r2SCAN run on trizirconium tetranitride (space group P2/c) finished: volumetric mass density = 5.72 g/cm³, decomposition energy (negative if stable) = 101 meV atom⁻¹, cohesive energy (E_coh) = 6.88 eV/atom; vs expt.: Zr3N4 (phase not stated): density = 5.9 g/cm³
r2SCAN run on ZrPt5Ga2 (space group I4/mmm) finished: volumetric mass density = 16.20 g/cm³, decomposition energy (negative if stable) = 62 meV atom⁻¹, cohesive energy (E_coh) = 5.82 eV/atom, DOS at the Fermi level = 0.15 per eV per atom